Simulation summary

ordered Cs0.25K0.75H [I4/mmm] was studied in PBEsol (remark: without LO-TO splitting), where its highest-frequency Γ mode without LO–TO splitting equals 683 cm⁻¹. brownmillerite-type Sr2In2O5 (-1% uniaxial strain along [001]) was studied in PBEsol (remark: without LO-TO splitting), where its highest-frequency Γ mode without LO–TO splitting equals 673 cm⁻¹. Sn2S3Te [P3m1] was studied in rVV10 (remark: without LO-TO splitting), where its highest-frequency Γ mode without LO–TO splitting equals 303 cm⁻¹. In4NSbPAs [Cm] (+1.5% uniaxial strain along [010], other dimensions held) was studied in r²SCAN (remark: without LO-TO splitting), where its highest-frequency Γ mode without LO–TO splitting equals 491 cm⁻¹. Within r²SCAN, BaMgTiSe4 [P4/nbm] (remark: without LO-TO splitting) is found to have a highest-frequency Γ mode without LO–TO splitting of 381 cm⁻¹. Within MACE-MPA-0 (machine-learned potential), HfNb2CN2 [I4mm] (remark: without LO-TO splitting) is found to have a highest-frequency Γ mode without LO–TO splitting of 573 cm⁻¹. Within r²SCAN, CdAlGaSe3Te [P1] (-1.5% biaxial strain in the (100) plane) (remark: without LO-TO splitting) is found to have a highest-frequency Γ mode without LO–TO splitting of 360 cm⁻¹. Within r²SCAN, InAl3Sb2As2 [Cm] (-0.8% biaxial strain in the (010) plane) (remark: without LO-TO splitting) is found to have a highest-frequency Γ mode without LO–TO splitting of 361 cm⁻¹. H5NBr2 [Imm2] (at 2 GPa) was studied in LDA (remark: without LO-TO splitting), where its highest-frequency Γ mode without LO–TO splitting equals 3120 cm⁻¹. Within PET-OMat-S (machine-learned potential), Mg2PbGeN4 [Pmn21] (remark: without LO-TO splitting) is found to have a highest-frequency Γ mode without LO–TO splitting of 672 cm⁻¹. Sc3Ga2Al2N7 [R-3m] (on the lattice of Sc3In2Al2N7) was studied in PET-OMat-S (machine-learned potential) (remark: without LO-TO splitting), where its highest-frequency Γ mode without LO–TO splitting equals 630 cm⁻¹. FeAsSiO [P4mm] was studied in CHGNet 0.3.0 (machine-learned potential) (remark: not the ground state; doubtful: it relaxed to a cell whose proportions differ from the given one's by over 8%; without LO-TO splitting), where its highest-frequency Γ mode without LO–TO splitting equals 435 cm⁻¹.